Computed values

At the r2SCAN+rVV10 level, AlInTe2I2 (space group Pc) shows a calculated Kane energy at the minimum direct band gap of 1.76 eV.

At the r2SCAN level, zinc-blende silicon carbide (gap: HSE06, wavelength: 589, thickness: 500) shows a calculated Kane energy at the minimum direct band gap of 12.43 eV.